{"compound": "a-SiO₂ with a surface OH coverage of 4.1 per nm²", "system": "reaction [C6H5O3P]H* + HfCl4 → [C6H5O3P]HfCl3* + HCl at a full inhibitor layer of phenylphosphonic acid (bound by PhPO3H2 + OH* → PC6H6O3* + H2O; 3.4 per nm²), less one molecule per cell,, in-plane cell area 1.45 nm², pressure of the gas 10 Pa", "method": "transition-state theory on HSE06-D3(BJ)//r2SCAN+rVV10", "remark": "not checked against measurements; from a constrained structure, not a true saddle; one patch of a glass that a learned potential made; the constraint may raise the top; the products lie above the transition state; the slab has a lower form; with estimated vibrations", "Arrhenius activation energy of the reaction from the adsorbed state at 250 °C [eV]": 0.46, "log10 of the surface reaction rate constant relative to the adsorbed state, k in s⁻¹, T = 250 °C": 8.7, "log10 of the reactive sticking probability at 250 °C": 0.0}
{"compound": "amorphous HfO2 with 6.7 OH per nm²", "system": "reaction Hf(NEtMe)4 → HfC12H32N4(H)* (in which the surface's O-H bond parts, with what it took from the surface in brackets; Hf(NEtMe)4 = tetrakis(ethylmethylamido)hafnium) at a full inhibitor layer of (dimethylamino)trimethylsilane (bound by SiMe3(NMe2) + H* → SiC3H9* + C2H7N; 2.5 per nm²), 1.19 nm² cell, gas at 10 Pa", "method": "transition-state theory on ωB97M-V//r2SCAN+rVV10", "remark": "not checked against measurements; a product has no bond to the surface, and might desorb; an unconfirmed saddle; one patch of a glass that a learned potential made; with estimated vibrations", "log k_b (base 10, backward reaction, s⁻¹) at 250 °C": 11.8}